Si4C3Ge [P-4m2, tetragonal], P replacing C (PC) (site 2 of 2), site fraction 1/12; GGA-PBEsol; energy of substitution 1.31 eV
AgMg2 [I4/mmm, tetragonal], Cd replacing Mg (CdMg), site fraction 1/18; r2SCAN meta-GGA (remark: doubtful); energy of substitution 0.01 eV
W4SeTe7 [P3m1, trigonal], Sb replacing W (SbW) (site 2 of 4), site fraction 1/12; MACE-MPA-0 (machine-learned potential) (remark: doubtful: it includes the strain energy of another functional's geometry); energy of substitution 2.46 eV
InGaSSe [P3m1], As substituting for S (next to 3 In), 1 in 8; revPBE+D3(BJ) (remark: doubtful: it includes the strain energy of another functional's geometry); energy of substitution 2.23 eV
SnGe2Si3N8 [C2, monoclinic], Ga replacing Si (GaSi) (site 2 of 2), site fraction 1/6; r2SCAN meta-GGA; energy of substitution 3.16 eV
KMgScN2 [P-4m2], Bi substituting for Mg, 1 in 8; MACE-MPA-0 (machine-learned potential); energy of substitution 2.64 eV
AlGaO3 [Cm, monoclinic], Cd replacing Ga (CdGa) (4-fold site), site fraction 1/6; SevenNet-l3i5 (machine-learned potential); energy of substitution 4.55 eV
SiGe [R-3m, rhombohedral], Mg replacing Ge (MgGe), site fraction 1/14; MACE-MPA-0 (machine-learned potential); energy of substitution 0.97 eV
rock-salt ZnO [Fm-3m], Sb substituting for Zn, 1 in 27; PET-OMAD-S (machine-learned potential); energy of substitution 2.64 eV
hexagonal MgCsCl3 [P63/mmc, hexagonal], Rb replacing Cs (RbCs), site fraction 1/6; GGA-PBE; energy of substitution 0.21 eV
GeSi15 [Amm2, orthorhombic], P replacing Si (PSi) (site 4 of 8), site fraction 1/30; GGA-PBE (remark: doubtful: it includes the strain energy of another functional's geometry); energy of substitution 0.20 eV
Al2CTe [R3m], Si substituting for Al (4-fold site), 1 in 32; r2SCAN meta-GGA; energy of substitution 1.23 eV
Ti2WHfO8 [Pmm2, orthorhombic], Bi replacing Ti (BiTi) (site 1 of 2), site fraction 1/4; GGA-PBEsol; energy of substitution 5.22 eV
SiGe3 [P-4m2], As substituting for Si, 1 in 8; r²SCAN+rVV10 (remark: doubtful: it includes the strain energy of another functional's geometry); energy of substitution 0.71 eV
LiF [Fm-3m, cubic], H replacing F (HF), site fraction 1/27; r2SCAN meta-GGA; energy of substitution 5.53 eV
kesterite-type ZnCu2SiSe4, Bi replacing Si (BiSi), site fraction 1/4; WC (remark: doubtful: it includes the strain energy of another functional's geometry); energy of substitution 1.41 eV